Calculated properties

| Compound | Space group | Functional | Remark | Result |
|---|---|---|---|---|
| RuCo | Pm-3m | DFT-PBE | doubtful: the cell is unstable against strain in DFT | c<sub>11</sub> 170.8 GPa; c<sub>12</sub> 280.0 GPa; c<sub>44</sub> 167.1 GPa |
| Cs<sub>2</sub>AgAlH<sub>6</sub> | Fm-3m | SevenNet-l3i5 (machine-learned potential) | doubtful: the cell is unstable against strain in DFT | c<sub>11</sub> 0.05 GPa; c<sub>12</sub> 45.12 GPa; c<sub>44</sub> 21.56 GPa |
| KLiTa<sub>2</sub>O<sub>6</sub> | R3 | MACE-MPA-0 (machine-learned potential) | - | c<sub>11</sub> 151.1 GPa; c<sub>12</sub> 8.50 GPa; c<sub>13</sub> 32.67 GPa; c<sub>33</sub> 199.2 GPa; c<sub>44</sub> -40.58 GPa |
| SnMgO<sub>2</sub> | P4mm | rVV10 | - | c<sub>11</sub> 100.9 GPa; c<sub>12</sub> 76.43 GPa; c<sub>13</sub> 9.04 GPa; c<sub>33</sub> 18.50 GPa; c<sub>44</sub> -4.64 GPa |
| In<sub>2</sub>PCl | R-3m | PET-OMat-S (machine-learned potential) | - | c<sub>11</sub> 45.70 GPa; c<sub>12</sub> 26.22 GPa; c<sub>13</sub> 24.27 GPa; c<sub>33</sub> 48.78 GPa; c<sub>44</sub> -1.96 GPa |
| LaAgNi | P-6m2 | PET-OMat-S (machine-learned potential) | - | c<sub>11</sub> 80.40 GPa; c<sub>12</sub> 95.93 GPa; c<sub>13</sub> 49.83 GPa; c<sub>33</sub> 68.46 GPa; c<sub>44</sub> 19.60 GPa |
| CdPdAl<sub>2</sub> | Fm-3m | PET-OMAD-S (machine-learned potential) | doubtful: the cell is unstable against strain in DFT | c<sub>11</sub> 68.87 GPa; c<sub>12</sub> 114.5 GPa; c<sub>44</sub> 16.98 GPa |
| Si<sub>3</sub>Fe | Fm-3m | MACE-MPA-0 (machine-learned potential) | - | c<sub>11</sub> 111.6 GPa; c<sub>12</sub> 168.4 GPa; c<sub>44</sub> 68.45 GPa |
| Ge3Sb4 | P63/m | DFT-PBE | - | c<sub>11</sub> 33.52 GPa; c<sub>12</sub> 17.92 GPa; c<sub>13</sub> 22.25 GPa; c<sub>33</sub> 51.74 GPa; c<sub>44</sub> 0.17 GPa |
| body-centered cubic titanium | - | GFN1-xTB (tight binding) | doubtful: the cell is unstable against strain in DFT | c<sub>11</sub> 107.8 GPa; c<sub>12</sub> 151.3 GPa; c<sub>44</sub> 93.49 GPa |
| ordered Si<sub>1.5</sub>Ge<sub>0.5</sub>C | P3m1 | PET-MAD-S 1.6 (machine-learned potential) | - | c<sub>11</sub> 253.5 GPa; c<sub>12</sub> 80.28 GPa; c<sub>13</sub> 66.88 GPa; c<sub>33</sub> 252.3 GPa; c<sub>44</sub> -34.39 GPa |
| face-centered cubic niobium | - | WC | doubtful: the cell is unstable against strain in DFT | c<sub>11</sub> -15.66 GPa; c<sub>12</sub> 275.0 GPa; c<sub>44</sub> -61.23 GPa |